[transition-state theory on ωB97M-V//r2SCAN+rVV10] amorphous SiO2 with 4.1 OH per nm², isopropoxodimethylaluminium adsorbed on a full inhibitor layer of (dimethylamino)trimethylsilane (bound by SiMe3(NMe2) + H* → SiC3H9* + C2H7N; 2.8 per nm²), less one molecule per cell,, 1.45 nm² cell (remark: not checked against measurements; one patch of a glass that a learned potential made; the slab has a lower form; with estimated vibrations): Arrhenius E_des for intact molecular desorption at 250 °C = 1.13 eV, log10 k_des (k_des in s⁻¹) for desorption of the intact molecule at 150 °C = 6.6, log10 k_des (k_des in s⁻¹) for desorption of the intact molecule at 250 °C = 9.2, log10 k_des (k_des in s⁻¹) for desorption of the intact molecule at 350 °C = 10.9